Calculated properties

Boltzmann equation in r2SCAN+rVV10 gives SrCu$_2$GeS$_4$ (P3$_2$21) a Wigner coherence term as a fraction of the total lattice thermal conductivity at 300 K (r2SCAN, Boltzmann transport) of 11.73 %, a lattice thermal conductivity anisotropy κ$_{max}$/κ$_{min}$ at 300 K (dispersion-corrected r2SCAN) of 1.09, a lowest directional κ$_L$ at 300 K (r2SCAN+vdW) of 1.80 W/mK, a mean relative phonon linewidth at 300 K (dispersion-corrected r2SCAN) of 3.8 % and a Tr(κ$_L$)/3 at 300 K from DFT (r2SCAN) and the Boltzmann transport equation of 1.91 W/mK.

r²SCAN gives Na$_3$GeTe$_3$ (P2$_1$/c) a total magnetic moment per atom of 0.00 μB/atom.

r²SCAN predicts that Ni$_8$Rh$_3$ (C2/m) has a mean atomic volume of 11.6 A^3/atom.

r²SCAN predicts that the (112) surface plane of Sc$_2$CoAl$_8$ (P4/mmm) (spin-unpolarized) has a specific surface energy of 1.65 J/m^2.

phonons alone in PBEsol, at 300 K gives AgBr2 (C2/m) a 300 K mean free path of conduction electrons of 2.7 nm.

r2SCAN+rVV10 predicts that Mg$_3$MoO$_6$ (R3) has a highest longitudinal piezoelectric stress constant of 1.46 C/m2, a maximum longitudinal piezoelectric strain coefficient of 9.0 pC/N, a maximum longitudinal piezoelectric voltage coefficient of 55.4 mV m/N, a maximum shear piezoelectric coefficient of 17.3 pC/N, a hydrostatic piezoelectric strain constant of 4.4 pC/N and a largest squared coupling factor of the longitudinal thickness mode of 5.2 %.

GGA-PBEsol predicts that the (11$\bar{2}$6) surface plane of Li$_2$ZrWO$_6$ (R3) has a specific surface energy of 1.26 J/m^2.

vdW-DF3-opt2 predicts that NbTeSe (R3m) has a total magnetic moment per atom of 0.00 μB/atom.